Calculated properties

Within r²SCAN+rVV10, Sn4OSe3 (Pmn2_1) is found to have an electrons per atom (filled shells, Se 4p) of 4.5 and a band centre from the valence band top (filled shells, Se 4p) of -2.98 eV. Within r²SCAN+rVV10, La4SI5 (C2/m) is found to have an electrons per atom (filled shells, La 5d) of 2.2, an electrons per atom (filled shells, La 4f) of 0.2, a band centre from the Fermi level (filled shells, La 4f) of -2.62 eV, an electrons per atom (filled shells, S 3p) of 4.2, a band centre from the Fermi level (filled shells, S 3p) of -5.00 eV and an electrons per atom (filled shells, I 5p) of 5.2. CaLaCuAl7 (P4mm) was studied in r2SCAN meta-GGA, where its electrons per atom (filled shells, Al 3p) equals 2.3 and its band centre from the Fermi level (filled shells, Al 3p) equals -3.22 eV. Fe3Ir (Immm) was studied in r2SCAN meta-GGA, where its electrons per atom (filled shells, Fe 3d) equals 6.7, its band centre from the Fermi level (filled shells, Fe 3d) equals -2.85 eV, its electrons per atom (filled shells, Ir 5d) equals 8.1 and its band centre from the Fermi level (filled shells, Ir 5d) equals -3.43 eV. Mo3Ni2Pt4 (C2/m) was studied in r2SCAN meta-GGA, where its electrons per atom (filled shells, Mo 4d) equals 5.2, its band centre from the Fermi level (filled shells, Mo 4d) equals -3.05 eV, its electrons per atom (filled shells, Ni 3d) equals 8.8, its band centre from the Fermi level (filled shells, Ni 3d) equals -1.83 eV, its electrons per atom (filled shells, Pt 5d) equals 8.8 and its band centre from the Fermi level (filled shells, Pt 5d) equals -4.32 eV. Within r2SCAN meta-GGA, AgSO4·H2O (P-1) is found to have an electrons per atom (filled shells, Ag 4d) of 9.4, a band centre from the valence band top (filled shells, Ag 4d) of -2.65 eV, an electrons per atom (filled shells, H 1s) of 0.3, a band centre from the valence band top (filled shells, H 1s) of -7.53 eV, an electrons per atom (filled shells, S 3p) of 1.2 and a band centre from the valence band top (filled shells, S 3p) of -6.56 eV. PrIr4B4 (P4_2/n) was studied in r2SCAN meta-GGA, where its electrons per atom (filled shells, Pr 5d) equals 2.1, its band centre from the Fermi level (filled shells, Pr 5d) equals -3.44 eV, its electrons per atom (filled shells, Ir 5d) equals 7.8, its band centre from the Fermi level (filled shells, Ir 5d) equals -4.02 eV, its electrons per atom (filled shells, B 2p) equals 2.5 and its band centre from the Fermi level (filled shells, B 2p) equals -5.29 eV. Within r2SCAN meta-GGA, Hf7SiO16 (P-1) is found to have an electrons per atom (filled shells, Hf 5d) of 1.7, a band centre from the valence band top (filled shells, Hf 5d) of -3.37 eV, an electrons per atom (filled shells, Si 3p) of 0.9, a band centre from the valence band top (filled shells, Si 3p) of -4.57 eV, an electrons per atom (filled shells, O 2p) of 5.0 and a band centre from the valence band top (filled shells, O 2p) of -2.43 eV. Y3RhIr2Al2Sn (Amm2) was studied in r2SCAN meta-GGA, where its electrons per atom (filled shells, Y 4d) equals 2.1, its band centre from the Fermi level (filled shells, Y 4d) equals -2.70 eV, its electrons per atom (filled shells, Rh 4d) equals 8.5, its band centre from the Fermi level (filled shells, Rh 4d) equals -2.62 eV, its electrons per atom (filled shells, Ir 5d) equals 8.2 and its band centre from the Fermi level (filled shells, Ir 5d) equals -2.61 eV. Zr4CoGa12 (Im-3m) was studied in r2SCAN meta-GGA, where its electrons per atom (filled shells, Ga 4p) equals 2.1 and its band centre from the Fermi level (filled shells, Ga 4p) equals -4.32 eV. Within r²SCAN+U, RbLi2PuCl6 (R-3) is found to have an electrons per atom (filled shells, Rb 4p) of 6.0, a band centre from the valence band top (filled shells, Rb 4p) of -10.21 eV, an electrons per atom (filled shells, Pu 6d) of 1.8, an electrons per atom (filled shells, Pu 5f) of 5.2, a band centre from the valence band top (filled shells, Pu 5f) of -0.56 eV and an electrons per atom (filled shells, Cl 3p) of 5.6. LaAsS (Pnma) was studied in r2SCAN meta-GGA, where its electrons per atom (filled shells, S 3p) equals 4.7 and its band centre from the Fermi level (filled shells, S 3p) equals -2.82 eV. C17H15NO5 (P-1) was studied in r²SCAN+rVV10, where its electrons per atom (filled shells, C 2p) equals 2.7, its band centre from the valence band top (filled shells, C 2p) equals -4.37 eV, its electrons per atom (filled shells, H 1s) equals 0.7, its band centre from the valence band top (filled shells, H 1s) equals -5.67 eV, its electrons per atom (filled shells, O 2p) equals 4.3 and its band centre from the valence band top (filled shells, O 2p) equals -3.68 eV. Within r²SCAN+rVV10, Tl2SrCuBr5 (Cmc21) is found to have an electrons per atom (filled shells, Tl 6s) of 2.0, a band centre from the valence band top (filled shells, Tl 6s) of -4.51 eV, an electrons per atom (filled shells, Tl 6p) of 0.8, an electrons per atom (filled shells, Cu 3d) of 9.9, a band centre from the valence band top (filled shells, Cu 3d) of -0.72 eV and an electrons per atom (filled shells, Br 4p) of 5.5. Hg2MnTa2Se6 (C2/m) was studied in r²SCAN+rVV10, where its electrons per atom (filled shells, Hg 5d) equals 10, its band centre from the Fermi level (filled shells, Hg 5d) equals -5.72 eV, its electrons per atom (filled shells, Mn 3d) equals 5.4, its band centre from the Fermi level (filled shells, Mn 3d) equals -3.33 eV, its electrons per atom (filled shells, Ta 5d) equals 3.7 and its electrons per atom (filled shells, Se 4p) equals 4.5. Pd3PtSb (C2/m) was studied in r2SCAN meta-GGA, where its electrons per atom (filled shells, Pd 4d) equals 9.4, its band centre from the Fermi level (filled shells, Pd 4d) equals -2.74 eV, its electrons per atom (filled shells, Pt 5d) equals 9.1, its band centre from the Fermi level (filled shells, Pt 5d) equals -3.08 eV, its electrons per atom (filled shells, Sb 5s) equals 1.5 and its band centre from the Fermi level (filled shells, Sb 5s) equals -10.33 eV. Within r2SCAN meta-GGA, Ba2Zn5Si (Cmcm) is found to have an electrons per atom (filled shells, Ba 5p) of 6.0, a band centre from the Fermi level (filled shells, Ba 5p) of -13.43 eV, an electrons per atom (filled shells, Zn 3d) of 10, a band centre from the Fermi level (filled shells, Zn 3d) of -7.34 eV, an electrons per atom (filled shells, Si 3p) of 4.1 and a band centre from the Fermi level (filled shells, Si 3p) of -1.73 eV. Li3MnRuO6 (C2) was studied in r²SCAN+U, where its electrons per atom (filled shells, Mn 3d) equals 4.8, its band centre from the valence band top (filled shells, Mn 3d) equals -4.23 eV, its electrons per atom (filled shells, Ru 4d) equals 5.6, its band centre from the valence band top (filled shells, Ru 4d) equals -4.23 eV, its electrons per atom (filled shells, O 2p) equals 5.0 and its band centre from the valence band top (filled shells, O 2p) equals -3.08 eV. phase A (Mg7Si2O8(OH)6) was studied in r2SCAN meta-GGA, where its electrons per atom (filled shells, H 1s) equals 0.3, its band centre from the valence band top (filled shells, H 1s) equals -5.29 eV, its electrons per atom (filled shells, Si 3p) equals 0.9, its band centre from the valence band top (filled shells, Si 3p) equals -3.58 eV, its electrons per atom (filled shells, O 2p) equals 5.3 and its band centre from the valence band top (filled shells, O 2p) equals -2.23 eV. LaAuZnIn (F-43m) was studied in r2SCAN meta-GGA, where its electrons per atom (filled shells, Zn 3d) equals 9.9, its band centre from the Fermi level (filled shells, Zn 3d) equals -7.65 eV, its electrons per atom (filled shells, In 5s) equals 1.3, its band centre from the Fermi level (filled shells, In 5s) equals -5.70 eV, its electrons per atom (filled shells, In 5p) equals 2.5 and its band centre from the Fermi level (filled shells, In 5p) equals -2.59 eV. RuPt7 (Fm-3m) was studied in r2SCAN meta-GGA, where its electrons per atom (filled shells, Ru 4d) equals 7.1, its band centre from the Fermi level (filled shells, Ru 4d) equals -2.90 eV, its electrons per atom (filled shells, Pt 5d) equals 8.9 and its band centre from the Fermi level (filled shells, Pt 5d) equals -3.55 eV. La12Fe6Ga (Im-3) was studied in r2SCAN meta-GGA, where its electrons per atom (filled shells, Ga 4s) equals 1.3, its band centre from the Fermi level (filled shells, Ga 4s) equals -5.76 eV, its electrons per atom (filled shells, Ga 4p) equals 2.3 and its band centre from the Fermi level (filled shells, Ga 4p) equals -1.16 eV. Cu2Se3S (Pm) was studied in r2SCAN meta-GGA, where its electrons per atom (filled shells, Cu 3d) equals 9.6, its band centre from the Fermi level (filled shells, Cu 3d) equals -2.77 eV, its electrons per atom (filled shells, Se 4p) equals 4.3, its band centre from the Fermi level (filled shells, Se 4p) equals -3.95 eV, its electrons per atom (filled shells, S 3p) equals 4.5 and its band centre from the Fermi level (filled shells, S 3p) equals -4.21 eV. Within r²SCAN+rVV10, C13H16I2N4O (P-1) is found to have an electrons per atom (filled shells, N 2p) of 3.0, a band centre from the valence band top (filled shells, N 2p) of -6.52 eV, an electrons per atom (filled shells, I 5p) of 5.7 and a band centre from the valence band top (filled shells, I 5p) of -0.45 eV.